## monoclinic Ga2O3, vanadium-on-Ga substitution, on the 4i site with 6 O neighbours at a mean 2.00 Å
DD-RSH-CAM results
remark: a charge may not be stable; this method missed its lab check
lowest stable charge: -1 e

## A-type La2O3, Er_La center
hybrid DFT (HSE06) results
remark: a charge may not be stable; a further charge may be stable
lowest stable charge: -1 e

## m-ZrO2, Rh_Zr center
DD-RSH-CAM results
remark: a further charge may be stable
lowest stable charge: -3 e

## 2H-MoSe2, C_Mo center
hybrid DFT (HSE06) results
remark: a charge may not be stable
lowest stable charge: -2 e

## Al7BN8 (Cm, No. 8), Sb_Al center, an ordered alloy, on the 4b site with 4 N neighbours at a mean 1.90 Å
hybrid DFT (HSE06) results
remark: a charge may not be stable; the carriers may be the host's own
lowest stable charge: -3 e

## ZnInGaO4 (R3m, No. 160), Be_In center
r²SCAN with HSE06 band edges results
remark: this method missed its lab check
lowest stable charge: -1 e

## alpha-quartz SiO2 (P3221), Se on O's site
DD-RSH-CAM results
remark: the carriers may be the host's own
lowest stable charge: -2 e

## zinc-blende InP, Pd_In center
r²SCAN+rVV10 with HSE06 band edges results
remark: a charge may not be stable
lowest stable charge: -2 e

## Si2ON2 (Cmc2_1, No. 36), Sb_Si center
r²SCAN with HSE06 band edges results
remark: a charge may not be stable; the carriers may be the host's own; a further charge may be stable; this method missed its lab check
lowest stable charge: -4 e

## ordered In0.75Al0.25As (P-43m, No. 215), W_Al center, an ordered alloy
r²SCAN+rVV10 with HSE06 band edges results
remark: a further charge may be stable
lowest stable charge: 0.00 e

## cubic Sc2O3 (Ia-3), interstitial P
hybrid DFT (HSE06) results
remark: a lower state may be missing; the guest may have taken a host atom's site; this method missed its lab check
lowest stable charge: -3 e

## 3R-MoS2 (R3m, No. 160), Ru_i center
hybrid DFT (HSE06) results
remark: a lower state may be missing; a charge may not be stable; this method missed its lab check
lowest stable charge: -2 e